Computed values

At the r2SCAN ΔSCF on r2SCAN+rVV10 geometries level, a Nb atom (in Cl4Nb; bonded to 4 Cl, and to O and 2 Ir of the surface) of reacted NbCl5 (split into Cl4Nb (on Ir and O) and Cl (on Ir)) on Ir(111) slab with a p(2×2) array of O adatoms in threefold fcc positions (¼ monolayer) (at a coverage of 0.98/nm²) (remark: not checked against measurements; other products may be lower; less sure for a transition metal in a compound) shows a shift in Nb 3d5/2 core ionisation energy (binding energy plus adsorbate-free surface work function) relative to niobium attached to 5 Cl in NbCl5 gas of -4.02 eV, an initial-state Nb 3d5/2 binding energy shift (vs. Nb bound to 5 Cl in gaseous NbCl5, work function of the adsorbate-free surface added) of -1.18 eV and a final-state (FS) term of the Nb 3d5/2 CLS (ref. Nb bound to 5 Cl in NbCl5 gas, adsorbate-free surface WF added) of -2.84 eV.